Simulation summary

When an In atom (bonded to 6 O; 3.89 Å from the defect) at an O vacancy holding one H (charge +1; as H on metal; the missing O was bonded to 4 In; nearest metals In at 2.2 Å, In at 2.2 Å, In at 2.4 Å, In at 2.6 Å and In at 3.6 Å) in In-Ga-O in the amorphous phase (In:Ga at. ratio 2:1) is calculated with r²SCAN (remark: such values missed their lab check, which had only other elements; a learned potential made the glass), the ¹¹⁵In quadrupole coupling C_Q (eQV_zz/h) is -116 MHz and the EFG tensor asymmetry is 0.65. When an In atom (bonded to 4 O; to 5 O without the defect; 2.83 Å from the defect) at an O vacancy (charge +2; the missing O was bonded to 2 In and 1 Zn; nearest metals In at 2.4 Å, Zn at 2.6 Å, In at 2.8 Å, In at 3.0 Å and In at 3.1 Å) in In-Zn-O in the amorphous phase (In:Zn at. ratio 2:1) is calculated with HSE06 on r2SCAN geometries (remark: such values missed their lab check, which had only other elements; a learned potential made the glass), the ¹¹⁵In quadrupole coupling C_Q (eQV_zz/h) is -241 MHz. We ran LAK on r2SCAN geometries on an In atom (bonded to 5 O and 1 H; to 6 O without the defect; 2.14 Å from the defect) at an O vacancy holding one H (charge -1; as H on metal; the missing O was bonded to 3 In and 1 Ga; nearest metals Ga at 1.5 Å, In at 2.4 Å, In at 2.4 Å, In at 2.5 Å and Ga at 3.6 Å) in In-Ga-O in the amorphous phase (In:Ga at. ratio 1:1) (remark: such values missed their lab check, which had only other elements; a learned potential made the glass; it may ionize in a larger cell; metals trap two of the electrons, and in HSE06 such forms are almost never as stable as charge +1) and found that its ¹¹⁵In quadrupole coupling C_Q (eQV_zz/h) is -460 MHz.